{"compound": "K₄BeAs₂", "space_group": "R3̄m", "method": "DD-PBE0+SOC", "computed band gap [eV]": 2.07}
{"compound": "BaSrSc2S6", "space_group": "Cm", "method": "HSE06", "computed band gap [eV]": 3.00}
{"compound": "PbSnSTe", "space_group": "P2₁/m", "method": "GW (G0W0 from r2SCAN)", "computed band gap [eV]": 0.83}
{"compound": "ordered In₀.₈Al₀.₂As", "space_group": "I4̄m2", "method": "GW (G0W0 from r2SCAN)", "computed band gap [eV]": 0.79}
{"compound": "CaYPt₂", "space_group": "P4/mmm", "system": "+1.5% uniaxial strain along [001], other dimensions held", "method": "LDA", "computed band gap [eV]": 0.00}
{"compound": "Al₃PSb₂", "space_group": "P3m1", "system": "+1.6% uniaxial strain along [0001], other dimensions held", "method": "r²SCAN", "computed band gap [eV]": 0.62}
{"compound": "ordered WS₁.₂₅Se₀.₇₅", "space_group": "P3m1", "system": "at 0.5 GPa", "method": "optB86b-vdW", "computed band gap [eV]": 0.73}
{"compound": "Hf₂SnSiO₈", "space_group": "I4̄m2", "method": "HSEsol", "computed band gap [eV]": 5.23}
{"compound": "Lu₂PdAg", "space_group": "P4/mmm", "method": "HSE06", "computed band gap [eV]": 0.00}
{"compound": "ZrCuIn₂", "space_group": "P4/mmm", "method": "HSE06", "computed band gap [eV]": 0.00}
{"compound": "InB₄P₄Sb", "space_group": "Imm2", "method": "WC", "computed band gap [eV]": 0.00}
{"compound": "AlB2-type CrB2", "space_group": "P6/mmm", "method": "HISS", "computed band gap [eV]": 0.00, "experiment": "band gap = 0 eV (a metal, no gap)"}
{"compound": "LaIrZn", "space_group": "P6̄m2", "system": "+2.4% uniaxial strain along [1-100]", "method": "r2SCAN+SOC", "computed band gap [eV]": 0.00}
{"compound": "BiAsTe₃", "space_group": "Cm", "method": "optB86b-vdW", "computed band gap [eV]": 0.42}
{"compound": "6R-PbI2", "space_group": "R-3m", "method": "DSH", "computed band gap [eV]": 3.38, "experiment": "PbI2 (P-3m1): band gap = 2.53 eV (low temperature, exciton energy plus binding energy, exciton spectroscopy)"}
{"compound": "BaSi₆N₈O", "space_group": "Imm2", "system": "-3.6% biaxial strain in the (001) plane, other dimensions held", "method": "B3LYP", "computed band gap [eV]": 6.21}
{"compound": "CaCo3ZnAl", "space_group": "P2/m", "method": "PBEsol", "computed band gap [eV]": 0.00}
{"compound": "PdMgF₆", "space_group": "R3̄", "method": "evGW0@r2SCAN", "computed band gap [eV]": 6.29}
{"compound": "Y₄Cu₂LiAgC₂", "space_group": "I4/mmm", "method": "r²SCAN", "computed band gap [eV]": 0.00}
{"compound": "LiHfIrPb", "space_group": "F4̄3m", "method": "PBEsol", "computed band gap [eV]": 0.83}
{"compound": "Mo₄Cu₃Pt", "space_group": "Fmm2", "system": "on the lattice of Mo4Ir3Pt", "method": "HSE06", "computed band gap [eV]": 0.00}
{"compound": "AgGaSO₅", "space_group": "C2/c", "method": "PBEsol", "computed band gap [eV]": 1.85}
{"compound": "La₂RhGe", "space_group": "Amm2", "method": "r²SCAN", "computed band gap [eV]": 0.00}
{"compound": "BaAl₂Po₄", "space_group": "I422", "method": "HSE06", "computed band gap [eV]": 1.59}